DFT results

At the optB88-vdW level, orthorhombic RuTi3 [Immm, orthorhombic] shows an average DOS within approximately ±0.2 eV of the Fermi level of 1.142 states/eV per atom and a mean Fermi velocity ⟨vF⟩ of 2.685 10⁵ m/s.

According to HSE06+BSE, hexagonal Mg6SeS5 [P-62m, hexagonal] has a n(589 nm) with excitonic effects of 2.550.

At the DFT-LDA level, TiMoS4 [R3m] shows a calculated energy gap of 0.0 eV.

According to r2SCAN+rVV10+SOC, hexagonal CdKP [P63/mmc, hexagonal] has a heat of formation of -0.5 eV atom⁻¹.

At the vdW-DF level, SrAgSn3 [I4mm] shows a volume of 31 Å³ per atom.

According to DFT (PBEsol), tetragonal Ag2BaSi2 [I4/mmm, tetragonal] has a wavenumber of the lowest-lying optical phonon at the Brillouin zone centre (negative if imaginary) of 72.99 cm^-1.

According to hybrid DFT (HSE06), WNb2AlC2 [P3m1] has a calculated energy gap of 0.0 eV.

At the r2SCAN-L level, tetragonal AlRhMo [I4mm, tetragonal] shows a calculated energy gap of 0.0 eV.

According to DFT (r2SCAN), trigonal NiZnSb2 [P-3m1, trigonal] (keeping the AuNiSb2 lattice) has a calculated energy gap of 0.0 eV.

At the EAM (force field) level, TiAuAl [Cmcm] (remark: doubtful: it relaxed to a cell whose proportions differ from the given one's by over 8%) shows a volume of 18 Å³ per atom.

According to TPSS, monoclinic RbSbO2 [C2/c, monoclinic] (keeping the CsSbO2 lattice) has a calculated smallest valence-to-conduction band gap at the same k-point of 2.480 eV.

At the vdW-DF3-opt2 level, monoclinic GaWS4 [C2/m, monoclinic] shows a heat of formation of -0.6 eV atom⁻¹.